Computed values

Cd<sub>2</sub>PCl<sub>2</sub> [C2/m]
functional: MACE-MPA-0 (machine-learned potential)
remark: doubtful: it relaxed to a cell whose proportions differ from the given one's by over 8%; without LO-TO splitting
highest optical phonon frequency at Γ: 424 cm-1

Au<sub>3</sub>Cu [Pm-3m], +1% (110) biaxial strain
functional: EAM (force field)
remark: without LO-TO splitting
highest optical phonon frequency at Γ: 173 cm-1

ordered LaP<sub>0.5</sub>Sb<sub>0.5</sub> [P4/mmm], lattice fixed to that of La<sub>2</sub>AsSb
functional: DFT-LDA
remark: without LO-TO splitting
highest optical phonon frequency at Γ: 168 cm-1

ordered Ga<sub>1.5</sub>Al<sub>1.5</sub>NAs<sub>2</sub> [P3m1]
functional: MACE-MPA-0 (machine-learned potential)
remark: without LO-TO splitting
highest optical phonon frequency at Γ: 653 cm-1

SnSe [P63mc]
functional: DFT-LDA
remark: without LO-TO splitting
highest optical phonon frequency at Γ: 208 cm-1

Nb<sub>6</sub>CN<sub>2</sub> [P-31m]
functional: GGA-PBEsol
remark: without LO-TO splitting
highest optical phonon frequency at Γ: 662 cm-1

LiCuAl<sub>2</sub>Se<sub>4</sub> [I-4]
functional: LC-ωPBE
remark: without LO-TO splitting
highest optical phonon frequency at Γ: 403 cm-1

ordered LiIn<sub>0.5</sub>Ga<sub>0.5</sub>Se<sub>2</sub> [I-4], +3% strain applied along the [001] axis
functional: r²SCAN
remark: without LO-TO splitting
highest optical phonon frequency at Γ: 355 cm-1

Ag3SO4F [P-43m], -1% uniaxial strain along [110]
functional: HSE
remark: without LO-TO splitting
highest optical phonon frequency at Γ: 1087 cm-1

Ga2AlP2As [I-4m2]
functional: PET-OMat-S (machine-learned potential)
remark: without LO-TO splitting
highest optical phonon frequency at Γ: 422 cm-1

ZrSn<sub>3</sub>Se<sub>8</sub> [R-3m]
functional: rVV10
remark: without LO-TO splitting
highest optical phonon frequency at Γ: 221 cm-1

ZnGa2STe2Se [P1], +1.6% biaxial strain in the (100) plane, other dimensions held
functional: r²SCAN
remark: without LO-TO splitting
highest optical phonon frequency at Γ: 308 cm-1